Crystal & Space group & Theory & Remark & Result \\
\hline
KClF2 & R-3m & HSE06 & - & calculated band gap 5.13 eV \\
Pt5Cu & Cmmm & LDA & doubtful: it includes the strain energy of another functional's geometry & formation energy -0.06 eV per atom \\